First-principles data

Task: estimate the PBEsol result for the band of the rock of CH3 bonded to N (mixed with the rock of CH3 bonded to C; the higher in wavenumber of 2 such; 2 modes per cell) at the reacting site before the step (O)2Hf(NEtMe)2* + H2O → (O)2Hf(NEtMe)(OH)* + HNEtMe (earlier: Hf(NEtMe)4 binds at O-H and loses NEtMe as HNEtMe, then the grafted group loses NEtMe as HNEtMe to another O-H) on amorphous SiO2 with 4.1 OH per nm² (1.5 nm² cell) (remark: not checked against measurements; one small patch, and a learned potential made the glass).
Answer: infrared intensity (per cell, field normal to the surface) 27 km/mol

Q: What does rev-vdW-DF2 give for the band of the symmetric Ru-Ti stretch of Ti bonded to two Cl and four Ru (mixed with the symmetric Ti-Cl stretch of Cl bonded to Ru and Ti; one mode per cell) at the reacting site after the step TiCl3* → TiCl2* + Cl* (earlier: TiCl4 dissociates at its bond to Cl) on bare Ru(0001) (1.0 nm² cell) (remark: not checked against measurements; the product may have lower forms)?
A: The infrared intensity (per cell, field normal to the surface) is 9.5 km/mol.

Q: What does PBEsol give for the band of the bend of CH bonded to two C and O (mixed with the umbrella of CH3 bonded to C; 2 modes per cell) at the reacting site after the step O-AlMe(OiPr)* + H2O → O-Al(OH)(OiPr)* + CH4 (earlier: AlMe2(OiPr) monomer binds at O-H and loses Me as CH4) on OH-terminated amorphous InGaZnO₄ (6.9 OH nm⁻²) (cell area 1.2 nm²) (remark: not checked against measurements; one small patch, and a learned potential made the glass; the product may have lower forms; rough, from few k-points)?
A: The infrared intensity (per cell, summed over both in-plane directions) is 4.5 km/mol.

Task: estimate the PBEsol result for the band of the umbrella of GeH3 bonded to Si (one mode per cell) at the reacting site after the step GeH4(g) → GeH3* + H* (at the two atoms of one dimer (bare Si and bare Sn)) on clean Si(001)-(2×1) surface (cell area 2.4 nm²) (remark: not checked against measurements; the product may have lower forms; rough, from few k-points).
Answer: infrared intensity (per cell, summed over both in-plane directions) 260 km/mol